DFT results

Task: estimate the r²SCAN+rVV10 with HSE06 band edges result for a vanadium interstitial in alphaII-VO(PO₄) (in the growth that favours it most) (remark: further charges may be stable).
Answer: energy of formation for net charge +1 with the electron chemical potential at the VBM -0.56 eV

Task: estimate the r²SCAN with spin–orbit coupling result for Hf2Co3Ni4 (space group Fmmm).
Answer: magneto-crystalline anisotropy energy density K_MCA 1.20 MJ/m³ and MCA energy 0.28 meV per magnetic atom

Task: estimate the r²SCAN with spin–orbit coupling result for Ta4Fe5Zn (space group P4/mmm).
Answer: magneto-crystalline anisotropy energy density K_MCA -1.42 MJ/m³ and MCA energy -0.25 meV per magnetic atom

Q: What does DFT-r2SCAN give for La₆AuN (space group R-3, rhombohedral)?
A: The magnitude of the Au quadrupole coupling constant is 148 MHz, the highest ν_NQR(Au) is 74.1 MHz, the principal EFG component Vzz at the N site is 0.20 ×10²¹ V/m², the magnitude of the N quadrupole coupling constant is 0.097 MHz and the highest ν_NQR(N) is 0.073 MHz.